{"compound": "Mg2ScZn(110) surface", "space_group": "P4mm, #99", "system": "13.3 Å film", "method": "r²SCAN", "surface formation energy [J/m2]": 1.0}
{"compound": "monoclinic gallium(III) sulfide", "space_group": "Cc, #9", "system": "Pb_Ga defect (site 2 of 2), 1 in 12", "method": "r²SCAN", "unit-cell parameter a [Å]": 11.43, "lattice constant b [Å]": 6.549, "unit-cell parameter c [Å]": 7.082, "average nearest-neighbor distance at the 4-coordinate dopant site [Å]": 2.679, "volumetric strain based on volume per atom [%]": 3.820}
{"compound": "ordered NiGe0.25Si0.75", "space_group": "Cmc21, #36", "method": "r²SCAN", "ΔE_f [eV per atom]": -0.4}
{"compound": "Ta3WMn2", "space_group": "P4/mmm", "system": "(101) surface, 11.7 Å film", "method": "r²SCAN+rVV10", "magnetization M [μB per atom]": 0.3}
{"compound": "MgCr5Te3Se5", "space_group": "Cm, #8", "method": "SevenNet-0 (machine-learned potential)", "ΔE_f [eV per atom]": -0.5}
{"compound": "Cs2HgTe2", "space_group": "Ibam", "method": "r²SCAN", "atomic volume [A^3/atom]": 47}
{"compound": "Zr4C2SiSn", "space_group": "P-6m2, #187", "system": "neutral V_C defect, 32-atom cell", "method": "r²SCAN", "N(E) within ~0.4 eV of E_F [states/eV per atom]": 0.429}
{"compound": "BaNi4O8", "space_group": "R-3m, #166", "method": "HSE", "N(E) within ~0.4 eV of E_F [states/eV per atom]": 0.020, "spin polarization around the Fermi energy [%]": 2.70}
{"compound": "TiCoSi", "space_group": "P-62m, #189", "system": "In_Ti defect, 1 in 9", "method": "r²SCAN", "remark": "doubtful: the average over energy may be far from the value at the Fermi level itself, and can even change the other way", "N(E) within ~0.4 eV of E_F [states/eV per atom]": 0.645}
{"compound": "NaLaTiO4", "space_group": "P4/nmm", "system": "(100) surface, 5.6 Å film", "method": "GGA-PBEsol", "computed direct band gap [eV]": 2.620}
{"compound": "Pt5Au", "space_group": "P4/mmm", "method": "r²SCAN", "N(E) within ~0.4 eV of E_F [states/eV per atom]": 1.283}
{"compound": "MgLaPd2Ga", "space_group": "I-4m2, #119", "system": "neutral Ga_La defect, 25-atom cell, from the pure elements", "method": "optB88-vdW", "remark": "doubtful: it includes the strain energy of another functional's geometry", "ΔE_f [eV]": 2.0}
{"compound": "Nb3Zn", "space_group": "Pm-3n", "system": "neutral C interstitial, 32-atom cell, Zn-rich", "method": "MACE-MPA-0 (machine-learned potential)", "ΔE_f [eV]": 0.8}
{"compound": "CoB", "space_group": "I41/amd", "system": "Ni substituting for Co, 1 in 16", "method": "HSE", "N(E) within ~0.4 eV of E_F [states/eV per atom]": 0.271}
{"compound": "La2Pd3InSn4", "space_group": "P-4m2, #115", "method": "BEEF-vdW", "N(E) within ~0.4 eV of E_F [states/eV per atom]": 0.427}
{"compound": "LaRhPd2Al4", "space_group": "R-3m, #166", "method": "r²SCAN", "unit-cell parameter a [Å]": 4.241, "unit-cell parameter c [Å]": 27.75}